Computed values

With HSE06 hybrid DFT, we obtain for Na2ClF in P4/mmm a calculated VBM–CBM gap of 6.97 eV.